DFT results

Q: What does LDA give for ScAlP2 in P3m1?
A: The bulk modulus is 76 GPa.